According to OFR2, a neutral Ga vacancy (next to 1 Fe, 9 Ga and 1 Mn) in MnFeGa12 [Amm2] (28-atom cell, from the pure elements) (remark: doubtful: it includes the strain energy of another functional's geometry) has a formation energy of -0.40 eV.
At the PET-OMAD-S (machine-learned potential) level, a neutral Nb self-interstitial in NbWIrO9 (niobium tungsten iridium oxide) [P3] (relative to the pure elements, supercell of 36 atoms) shows a formation energy of -7.91 eV.
At the r2SCAN+D4 level, a neutral vacancy on the In sublattice (next to 3 Ag, 12 Cu and 1 In) in AgCu8In3 intermetallic [Cm] (relative to the pure elements, supercell of 36 atoms) shows a formation energy of 1.88 eV.
At the DFT (r2SCAN) level, a neutral Al-on-Zn antisite in Ti2ZnAl [P4/mmm] (32-atom cell, from the pure elements) shows a formation energy of -0.40 eV.
According to DFT (PBEsol), a neutral Ta vacancy in InTaO4 [Cmmm] (24-atom cell, from the pure elements) has a formation energy of 17.46 eV.
According to MACE-MPA-0 (machine-learned potential), the neutral Li interstitial in Hf2TiV2Se10 (hafnium titanium vanadium selenide) [P-3m1] (relative to the pure elements, supercell of 45 atoms) (remark: doubtful: it includes the strain energy of another functional's geometry) has a formation energy of -1.77 eV.
According to PET-OMat-S+D3(BJ) (machine-learned potential), a neutral H interstitial in W2S3Se [Imm2] (24-atom cell, from the pure elements) has a formation energy of 0.52 eV.
According to SCAN, a neutral vacancy on the O sublattice (site 1 of 2) in Ge2O8TaY [I-4m2] (relative to the pure elements, supercell of 36 atoms) (remark: doubtful: it includes the strain energy of another functional's geometry) has a formation energy of 3.75 eV.